DFT results

MgSbSe2I (space group C2/m, #12) by MACE-MPA-0 (machine-learned potential) => Voigt–Reuss–Hill shear modulus 16.62 GPa, aggregate Young's modulus Y (VRH) 40.71 GPa, isotropic Poisson ratio (VRH) 0.225, aggregate compressional wave velocity V_P 3.074 km s⁻¹, S-wave velocity of the polycrystalline material 1.832 km s⁻¹, θ_D^el 196.8 K
In2Al2As3Bi (space group Pmm2, #25) by PET-OMat-S (machine-learned potential) => Voigt–Reuss–Hill shear modulus 24.14 GPa, aggregate Young's modulus Y (VRH) 62.33 GPa, isotropic Poisson ratio (VRH) 0.291, aggregate compressional wave velocity V_P 3.974 km s⁻¹, S-wave velocity of the polycrystalline material 2.158 km s⁻¹, θ_D^el 234.0 K
InAl3As2Sb2 (space group Cm, #8) by PET-MAD-S 1.6 (machine-learned potential) => Voigt–Reuss–Hill shear modulus 28.81 GPa, aggregate Young's modulus Y (VRH) 73.82 GPa, isotropic Poisson ratio (VRH) 0.281, empirically estimated Vickers hardness 4.350 GPa, aggregate compressional wave velocity V_P 4.607 km s⁻¹, S-wave velocity of the polycrystalline material 2.541 km s⁻¹
Li2InBiCl6 (space group R-3, #148) by SevenNet-l3i5 (machine-learned potential) => Voigt–Reuss–Hill shear modulus 6.55 GPa, aggregate Young's modulus Y (VRH) 17.18 GPa, isotropic Poisson ratio (VRH) 0.312, aggregate compressional wave velocity V_P 2.792 km s⁻¹, S-wave velocity of the polycrystalline material 1.458 km s⁻¹, θ_D^el 156.9 K
InGaAl4Sb6 (space group P3m1) by GGA-PBEsol => Voigt–Reuss–Hill shear modulus 27.00 GPa, aggregate Young's modulus Y (VRH) 68.90 GPa, elastic stiffness c11 90.96 GPa, elastic stiffness c12 35.18 GPa, elastic stiffness c13 25.43 GPa, elastic stiffness c33 107.4 GPa
ZrPtO4 (space group I4_1md, #109) by SevenNet-l3i5 (machine-learned potential) => Voigt–Reuss–Hill shear modulus 60.57 GPa, aggregate Young's modulus Y (VRH) 165.6 GPa, elastic stiffness c11 385.9 GPa, elastic stiffness c12 30.44 GPa, elastic stiffness c13 183.7 GPa, elastic stiffness c33 334.3 GPa
Ca2SnS3 (space group P-3m1) by MACE-MPA-0 (machine-learned potential) => Voigt–Reuss–Hill shear modulus 33.24 GPa, aggregate Young's modulus Y (VRH) 83.48 GPa, elastic stiffness c11 96.46 GPa, elastic stiffness c12 31.08 GPa, elastic stiffness c13 40.25 GPa, elastic stiffness c33 96.85 GPa
PN2F5 (space group P1, #1) by r2SCAN+D3(BJ) (remark: doubtful) => Voigt–Reuss–Hill shear modulus 3.01 GPa, aggregate Young's modulus Y (VRH) 7.72 GPa, isotropic Poisson ratio (VRH) 0.284
NbPtGa (space group F-43m, #216) by PET-OMAD-S (machine-learned potential) => Voigt–Reuss–Hill shear modulus 65.49 GPa, aggregate Young's modulus Y (VRH) 173.5 GPa, elastic stiffness c11 227.1 GPa, elastic stiffness c12 134.0 GPa, elastic stiffness c44 82.33 GPa, isotropic Poisson ratio (VRH) 0.325
MgMoPt6 (space group P4/mmm, #123) by PET-OMAD-S (machine-learned potential) => Voigt–Reuss–Hill shear modulus 97.53 GPa, aggregate Young's modulus Y (VRH) 256.3 GPa, elastic stiffness c11 330.9 GPa, elastic stiffness c12 179.7 GPa, elastic stiffness c13 182.2 GPa, elastic stiffness c33 316.9 GPa
Na5LiCl3Br3 (space group P1, #1) by PET-OMAD-S (machine-learned potential) => Voigt–Reuss–Hill shear modulus 2.73 GPa, aggregate Young's modulus Y (VRH) 7.77 GPa, max. Γ phonon freq. (computed cell) 319.2 1/cm, E_mix (ref. Li2ClBr and Na2ClBr, both P-4m2) 2.899 meV per atom, isotropic Poisson ratio (VRH) 0.422, aggregate compressional wave velocity V_P 3.077 km s⁻¹
Na2ZnSnSe4 (space group I-42m, #121) by PET-OMat-S (machine-learned potential) => Voigt–Reuss–Hill shear modulus 6.36 GPa, aggregate Young's modulus Y (VRH) 17.82 GPa, elastic stiffness c11 34.28 GPa, elastic stiffness c12 30.11 GPa, elastic stiffness c13 22.39 GPa, elastic stiffness c33 51.00 GPa
Cd2Zn3S4Se (space group R3m, #160) by PET-OMAD-S (machine-learned potential) => Voigt–Reuss–Hill shear modulus 23.73 GPa, aggregate Young's modulus Y (VRH) 63.51 GPa, elastic stiffness c11 96.59 GPa, elastic stiffness c12 50.70 GPa, elastic stiffness c13 43.27 GPa, elastic stiffness c33 122.8 GPa
Li4CuBr5 (space group R3m, #160) by PET-OMat-S (machine-learned potential) => Voigt–Reuss–Hill shear modulus 8.02 GPa, aggregate Young's modulus Y (VRH) 21.53 GPa, elastic stiffness c11 37.18 GPa, elastic stiffness c12 18.22 GPa, elastic stiffness c13 14.45 GPa, elastic stiffness c33 37.34 GPa
Nb2AlMo (space group P4/mmm, #123) by MACE-MPA-0 (machine-learned potential) => Voigt–Reuss–Hill shear modulus 64.09 GPa, aggregate Young's modulus Y (VRH) 170.4 GPa, elastic stiffness c11 276.9 GPa, elastic stiffness c12 137.8 GPa, elastic stiffness c13 118.5 GPa, elastic stiffness c33 212.2 GPa
Ag2InSn (space group Amm2, #38) by SevenNet-l3i5 (machine-learned potential) => Voigt–Reuss–Hill shear modulus 8.15 GPa, aggregate Young's modulus Y (VRH) 23.36 GPa, isotropic Poisson ratio (VRH) 0.433, aggregate compressional wave velocity V_P 2.871 km s⁻¹, S-wave velocity of the polycrystalline material 0.989 km s⁻¹, θ_D^el 118.8 K